With r²SCAN, we obtain for MoNi5Si6 [P4mm] an electronic density of states near the Fermi level (within about 0.4 eV) of 0.339 states/eV per atom.

Calculations on ScAl2Ga2N5 [I-4m2] (+1% biaxial strain in the (001) plane, other dimensions held) with MACE-MPA-0+D3(BJ) (machine-learned potential) yield an energy difference ΔE with respect to the unstrained lattice of 2.714 meV atom⁻¹ and an average in-plane stress (tensile positive) of 3.673 GPa.